compound; system; functional; remark; most stable charge state over the full EF range of the a-InGaZnO4 bandgap [e]
H_i near the a-SiO2/a-InGaZnO4 interface; host a-SiO2, depth from interface 1: 5.7 Å, bonded neighbors: 1 O at q = +1, 1 Si at q = -1; r²SCAN; "one site in one model; shallow levels aren't counted; its depth differs with its charge"; 1
interstitial H near the interface of amorphous Al2O3 on amorphous InGaZnO4; 4.7 Å into the amorphous InGaZnO4 from interface 1, bonded to 1 O at charge +1, bonded to 1 In + 1 Zn at charge -1; TASK; "one site in one model; shallow levels aren't counted; includes a wider rearrangement of the stack"; 1